DFT results

Formula & Space group & System & Theory & Remark & Result \\
\hline
hexagonal CaH$_2$ & - & conduction electrons & HSE06 with spin–orbit coupling & - & thermoelectric power at 300 K and a carrier density of 1e+18 cm⁻³ -518 μV/K; thermoelectric power at 300 K and a carrier density of 1e+19 cm⁻³ -322 μV/K; thermoelectric power at 300 K and a carrier density of 1e+20 cm⁻³ -144 μV/K; thermoelectric power at 300 K and a carrier density of 1e+21 cm⁻³ -38 μV/K \\
Bi$_2$OSe$_2$ & P4/nmm & free holes & HSE06 with spin–orbit coupling & - & thermoelectric power at 300 K and a carrier density of 1e+18 cm⁻³ 486 μV/K; thermoelectric power at 300 K and a carrier density of 1e+19 cm⁻³ 287 μV/K; thermoelectric power at 300 K and a carrier density of 1e+20 cm⁻³ 94 μV/K; thermoelectric power at 300 K and a carrier density of 1e+21 cm⁻³ 59 μV/K \\
Pt$_2$Sc$_2$O$_7$ & Fd$\bar{3}$m & free holes & HSE06 with spin–orbit coupling & - & thermoelectric power at 300 K and a carrier density of 1e+18 cm⁻³ 752 μV/K; thermoelectric power at 300 K and a carrier density of 1e+19 cm⁻³ 554 μV/K; thermoelectric power at 300 K and a carrier density of 1e+20 cm⁻³ 356 μV/K; thermoelectric power at 300 K and a carrier density of 1e+21 cm⁻³ 163 μV/K \\
Cs(NH$_3$)NH$_2$ & Pnma & conduction electrons & r2SCAN with spin–orbit coupling & - & thermoelectric power at 300 K and a carrier density of 1e+18 cm⁻³ -385 μV/K; thermoelectric power at 300 K and a carrier density of 1e+19 cm⁻³ -196 μV/K; thermoelectric power at 300 K and a carrier density of 1e+20 cm⁻³ -60 μV/K \\
Ba$_2$TeSe & Pmmn & conduction electrons & r2SCAN with spin–orbit coupling & - & thermoelectric power at 300 K and a carrier density of 1e+18 cm⁻³ -491 μV/K; thermoelectric power at 300 K and a carrier density of 1e+19 cm⁻³ -296 μV/K; thermoelectric power at 300 K and a carrier density of 1e+20 cm⁻³ -123 μV/K; thermoelectric power at 300 K and a carrier density of 1e+21 cm⁻³ -31 μV/K \\
Ga$_2$SnSe$_4$ & Cccm & free holes & HSE06 with spin–orbit coupling & - & thermoelectric power at 300 K and a carrier density of 1e+18 cm⁻³ 444 μV/K; thermoelectric power at 300 K and a carrier density of 1e+19 cm⁻³ 251 μV/K; thermoelectric power at 300 K and a carrier density of 1e+20 cm⁻³ 100 μV/K; thermoelectric power at 300 K and a carrier density of 1e+21 cm⁻³ 32 μV/K \\
AgScCr$_2$O$_8$·2H$_2$O & P$\bar{1}$ & conduction electrons & r2SCAN with spin–orbit coupling & - & thermoelectric power at 300 K and a carrier density of 1e+18 cm⁻³ -731 μV/K; thermoelectric power at 300 K and a carrier density of 1e+19 cm⁻³ -532 μV/K; thermoelectric power at 300 K and a carrier density of 1e+20 cm⁻³ -335 μV/K; thermoelectric power at 300 K and a carrier density of 1e+21 cm⁻³ -147 μV/K \\
BaP$_2$ & P2$_1$/c & conduction electrons & HSE06 with spin–orbit coupling & - & thermoelectric power at 300 K and a carrier density of 1e+18 cm⁻³ -416 μV/K; thermoelectric power at 300 K and a carrier density of 1e+19 cm⁻³ -225 μV/K; thermoelectric power at 300 K and a carrier density of 1e+20 cm⁻³ -76 μV/K; thermoelectric power at 300 K and a carrier density of 1e+21 cm⁻³ -42 μV/K \\
SrCaMgF$_6$ & P$\bar{3}$1c & free holes & HSE06 with spin–orbit coupling & The holes are so heavy that they may hop rather than move in bands, which the calculation assumes & thermoelectric power at 300 K and a carrier density of 1e+18 cm⁻³ 858 μV/K; thermoelectric power at 300 K and a carrier density of 1e+19 cm⁻³ 660 μV/K; thermoelectric power at 300 K and a carrier density of 1e+20 cm⁻³ 461 μV/K; thermoelectric power at 300 K and a carrier density of 1e+21 cm⁻³ 264 μV/K \\
La$_2$Ti$_3$O$_9$ & C2/m & free holes & r2SCAN with spin–orbit coupling & - & thermoelectric power at 300 K and a carrier density of 1e+18 cm⁻³ 724 μV/K; thermoelectric power at 300 K and a carrier density of 1e+19 cm⁻³ 526 μV/K; thermoelectric power at 300 K and a carrier density of 1e+20 cm⁻³ 327 μV/K; thermoelectric power at 300 K and a carrier density of 1e+21 cm⁻³ 132 μV/K \\
CaHBr & P4/nmm & holes & r2SCAN with spin–orbit coupling & - & thermoelectric power at 300 K and a carrier density of 1e+18 cm⁻³ 533 μV/K; thermoelectric power at 300 K and a carrier density of 1e+19 cm⁻³ 337 μV/K; thermoelectric power at 300 K and a carrier density of 1e+20 cm⁻³ 158 μV/K; thermoelectric power at 300 K and a carrier density of 1e+21 cm⁻³ 75 μV/K \\
Sr$_5$Ta$_4$O$_{15}$ & P$\bar{3}$c1 & free holes & HSE06 with spin–orbit coupling & The holes are so heavy that they may hop rather than move in bands, which the calculation assumes & thermoelectric power at 300 K and a carrier density of 1e+18 cm⁻³ 803 μV/K; thermoelectric power at 300 K and a carrier density of 1e+19 cm⁻³ 605 μV/K; thermoelectric power at 300 K and a carrier density of 1e+20 cm⁻³ 406 μV/K; thermoelectric power at 300 K and a carrier density of 1e+21 cm⁻³ 207 μV/K \\
BaCaZnP$_2$ & Cmc2$_1$ & conduction electrons & HSE06 with spin–orbit coupling & - & thermoelectric power at 300 K and a carrier density of 1e+18 cm⁻³ -392 μV/K; thermoelectric power at 300 K and a carrier density of 1e+19 cm⁻³ -203 μV/K; thermoelectric power at 300 K and a carrier density of 1e+20 cm⁻³ -65 μV/K \\
BiAlTeO$_6$ & P$\bar{3}$1c & free holes & HSE06 with spin–orbit coupling & - & thermoelectric power at 300 K and a carrier density of 1e+18 cm⁻³ 489 μV/K; thermoelectric power at 300 K and a carrier density of 1e+19 cm⁻³ 294 μV/K; thermoelectric power at 300 K and a carrier density of 1e+20 cm⁻³ 121 μV/K; thermoelectric power at 300 K and a carrier density of 1e+21 cm⁻³ 52 μV/K \\
Hg$_4$BeSe$_5$ & I$\bar{4}$ & conduction electrons & HSE06 with spin–orbit coupling & - & thermoelectric power at 300 K and a carrier density of 1e+18 cm⁻³ -146 μV/K; thermoelectric power at 300 K and a carrier density of 1e+19 cm⁻³ -46 μV/K \\
PdO$_2$ & Pnnm & conduction electrons & HSE06 with spin–orbit coupling & - & thermoelectric power at 300 K and a carrier density of 1e+18 cm⁻³ -607 μV/K; thermoelectric power at 300 K and a carrier density of 1e+19 cm⁻³ -412 μV/K; thermoelectric power at 300 K and a carrier density of 1e+20 cm⁻³ -243 μV/K; thermoelectric power at 300 K and a carrier density of 1e+21 cm⁻³ -110 μV/K \\
Mg$_2$Te$_3$O$_8$ & C2/c & free holes & r2SCAN with spin–orbit coupling & - & thermoelectric power at 300 K and a carrier density of 1e+18 cm⁻³ 658 μV/K; thermoelectric power at 300 K and a carrier density of 1e+19 cm⁻³ 460 μV/K; thermoelectric power at 300 K and a carrier density of 1e+20 cm⁻³ 266 μV/K; thermoelectric power at 300 K and a carrier density of 1e+21 cm⁻³ 91 μV/K \\
Ca$_4$Bi$_2$O & I4/mmm & conduction electrons & r2SCAN with spin–orbit coupling & The undoped crystal's own electrons and holes change the coefficient by 10 μV/K or more up to 10¹⁸ per cm³ at 900 K, and the second set's often at heavier doping and lower temperature too. Those values hang on the gap, and on giving electrons and holes the same relaxation time. r2SCAN usually makes a gap too narrow. HSE06 gives these bands a gap of 0.87 eV & thermoelectric power at 300 K and a carrier density of 1e+18 cm⁻³ -342 μV/K; thermoelectric power at 300 K and a carrier density of 1e+19 cm⁻³ -160 μV/K; thermoelectric power at 300 K and a carrier density of 1e+20 cm⁻³ -53 μV/K \\
RbAuTe & Pmma & holes & r2SCAN with spin–orbit coupling & The undoped crystal's own electrons and holes change the coefficient by 10 μV/K or more up to 10¹⁸ per cm³ at 900 K, and the second set's often at heavier doping and lower temperature too. Those values hang on the gap, and on giving electrons and holes the same relaxation time. r2SCAN usually makes a gap too narrow. HSE06 gives these bands a gap of 1.40 eV & thermoelectric power at 300 K and a carrier density of 1e+18 cm⁻³ 539 μV/K; thermoelectric power at 300 K and a carrier density of 1e+19 cm⁻³ 343 μV/K; thermoelectric power at 300 K and a carrier density of 1e+20 cm⁻³ 164 μV/K; thermoelectric power at 300 K and a carrier density of 1e+21 cm⁻³ 28 μV/K \\
SnSe$_2$ & Fd$\bar{3}$m & conduction electrons & HSE06 with spin–orbit coupling & - & thermoelectric power at 300 K and a carrier density of 1e+18 cm⁻³ -447 μV/K; thermoelectric power at 300 K and a carrier density of 1e+19 cm⁻³ -257 μV/K; thermoelectric power at 300 K and a carrier density of 1e+20 cm⁻³ -99 μV/K; thermoelectric power at 300 K and a carrier density of 1e+21 cm⁻³ -23 μV/K \\
Sr$_2$PtO$_3$ & Immm & free holes & r2SCAN with spin–orbit coupling & The undoped crystal's own electrons and holes change the coefficient by 10 μV/K or more up to 10¹⁹ per cm³ at 600 K and up to 10²⁰ at 900 K, and the second set's often at heavier doping and lower temperature too. Those values, of which some even have their sign reversed, hang on the gap, and on giving electrons and holes the same relaxation time. r2SCAN usually makes a gap too narrow. HSE06 gives these bands a gap of 1.98 eV & thermoelectric power at 300 K and a carrier density of 1e+18 cm⁻³ 731 μV/K; thermoelectric power at 300 K and a carrier density of 1e+19 cm⁻³ 533 μV/K; thermoelectric power at 300 K and a carrier density of 1e+20 cm⁻³ 335 μV/K; thermoelectric power at 300 K and a carrier density of 1e+21 cm⁻³ 138 μV/K \\
CdZn$_4$Se$_4$S & Imm2 & conduction electrons & HSE06 with spin–orbit coupling & - & thermoelectric power at 300 K and a carrier density of 1e+18 cm⁻³ -246 μV/K; thermoelectric power at 300 K and a carrier density of 1e+19 cm⁻³ -89 μV/K; thermoelectric power at 300 K and a carrier density of 1e+20 cm⁻³ -23 μV/K \\
Cu4HfS4 & I-42m & holes & r2SCAN with spin–orbit coupling & - & thermoelectric power at 300 K and a carrier density of 1e+18 cm⁻³ 636 μV/K; thermoelectric power at 300 K and a carrier density of 1e+19 cm⁻³ 440 μV/K; thermoelectric power at 300 K and a carrier density of 1e+20 cm⁻³ 260 μV/K; thermoelectric power at 300 K and a carrier density of 1e+21 cm⁻³ 144 μV/K \\
SrYAgS$_3$ & C2/m & free holes & HSE06 with spin–orbit coupling & - & thermoelectric power at 300 K and a carrier density of 1e+18 cm⁻³ 506 μV/K; thermoelectric power at 300 K and a carrier density of 1e+19 cm⁻³ 310 μV/K; thermoelectric power at 300 K and a carrier density of 1e+20 cm⁻³ 124 μV/K; thermoelectric power at 300 K and a carrier density of 1e+21 cm⁻³ 10 μV/K \\